DFT results

* (20-1) ScZr₄N surface (No. 15): r²SCAN surface energy 1.85 J/m2
* FeCrTeO₆ (No. 102): HSE theoretical band gap 2.82 eV
* MgAl2SiN4 (Pmn21), (120) surface: r2SCAN+rVV10 surface energy 2.43 J/m2
* NiRuS4 (P21/c), interstitial N: r²SCAN binding energy of one added N atom -3.46 eV, volume that one added N atom takes up 9.3 Å³, change of the cell's net moment with one N atom added 1 μB
* pyrochlore scandium disilicate: r2SCAN, harmonic lowest optical phonon at Γ (negative if imaginary) by r2SCAN -27 cm⁻¹, highest phonon at Γ without the LO shift by r2SCAN 879 cm⁻¹, lowest phonon among the waves that double the cell (negative if imaginary) by r2SCAN -32 cm⁻¹, most imaginary phonon (negative, or 0 if there is none) by r2SCAN -32 cm⁻¹, top of the phonon spectrum by r2SCAN 938 cm⁻¹
* MgNi₄O₈ (No. 166): r2SCAN+U (remark: without LO-TO splitting) highest zone-center phonon frequency 661 cm-1
* Sr₂CdO₃ (No. 71): r2SCAN for the defects, against the other code's G0W0 band edges p-type doping limit above G0W0's valence-band top 0.87 eV, n-type doping limit below G0W0's conduction-band bottom 0.06 eV
* Ti₃AlB₄ (No. 47): r2SCAN+rVV10 density 4.35 g/cm³, energy above competing phases 38 meV/atom, cohesive energy 6.38 eV/atom, states at Fermi level 0.35 per eV per atom
* K₄CdO₃ (No. 9): r2SCAN+rVV10 theoretical least direct gap 1.54 eV
* (10-2) Ta₃Nb₂Ge₄ surface (No. 14): r²SCAN surface energy 1.58 J/m2
* (121) Ca₃Cu₄Sn₄ surface (No. 71): r²SCAN (remark: on (121), C next to Cu, O to Ca, at a higher saddle than the lowest, with the bond at 1.89 Å) transition-state energy for splitting CO2 in r2SCAN -0.01 eV
* MnInSi (No. 139): r²SCAN energy of the cheapest swap of two unlike atoms 1.05 eV
* Sr2Ti3O8 (C2/m): HSE net magnetic moment 0.00 μB/atom
* Hg12Cd11AuO24 (C2/m): r²SCAN (remark: the magnetic order is undecided) net magnetic moment 0.02 μB/atom
* cryolite-type sodium hexafluorochromate(III): r²SCAN (remark: the magnetic order is undecided) net magnetic moment 0.30 μB/atom
* Ba₄Bi₂O (No. 107), Lu incorporated on the Ba sublattice (Lu_Ba): a hydrogen-like model (on r2SCAN+rVV10's band mass) (remark: a hydrogen-like estimate) defect's donor level by HSE06, below the conduction-band bottom 0.01 eV, defect's deepest level by HSE06, from the nearer band edge 0.01 eV
* Ti₃NbC₄ (No. 65), treated as non-magnetic: r²SCAN volume 10.4 Å³/atom
* Al2TeS5 (P1), (001) surface: r2SCAN+rVV10 (remark: may be polar) surface energy 0.41 J/m2
* LiBaP (P63/mmc), (10-10) surface: r2SCAN+rVV10 surface energy 0.67 J/m2
* Sc₃GaO (No. 221): r²SCAN density 4.49 g/cm³, energy above competing phases -27 meV/atom, cohesive energy 5.19 eV/atom, states at Fermi level 0.58 per eV per atom
* Ag16HgCd7Si8S32 (Cm), (31-1) surface: r²SCAN (remark: perhaps lowered by a distortion) surface energy 0.47 J/m2
* Al₅As₃S₃ (No. 25): HSE06+D3 theoretical least direct gap 2.15 eV, theoretical band gap with spin-orbit coupling 2.14 eV, density 3.14 g/cm³, energy above competing phases 60 meV/atom
* (001) UNb₂O₇ surface (No. 63): r²SCAN work function 4.58 eV
* AgGa16Sn7O32 (Cm): r²SCAN formation energy -1.77 eV/atom